Task: estimate the r2SCAN result for V-phase Nb₄Ni₄Si₇.
Answer: net magnetic moment μ 0.0 μB/atom